{"formula": "vacuum-separated Hf0.5Zr0.5O2 (001) slab containing 6 cation planes and constructed from the non-centrosymmetric orthorhombic structure (space group Pca2_1)", "case": "polarization along c, alternating Hf and Zr planes, 1×2 surface cell, 2 × (OH⁻ on +P, H⁺ on −P), 2 Sm on Hf sites and 1 O vacancy per 53 Å² cell, dopants in the surface cation layer on the +P side", "xc": "r²SCAN on r²SCAN+rVV10 geometries", "remark": "the same calculation in r2SCAN+rVV10 missed its lab check; includes a lasting rearrangement of the host; the doped film is only metastable with the dopants in the middle; includes a rearrangement of a face with the dopants in the middle", "segregation energy from the film's middle (negative if favorable) [eV per Sm]": -0.450}
{"formula": "vacuum-separated HfO2 (001) slab containing 6 cation layers and constructed from the monoclinic structure (space group P21/c)", "case": "bare 2×1 supercell of 53 Å² with 2 Sm substituting for Hf and 1 O vacancy, dopants in cation layer 2 from the surface", "xc": "LDA on r²SCAN+rVV10 geometries", "remark": "the same calculation in r2SCAN+rVV10 missed its lab check; includes a move of the O vacancy to the surface; the doped film is only metastable with the dopants in the middle", "segregation energy from the film's middle (negative if favorable) [eV per Sm]": -0.532}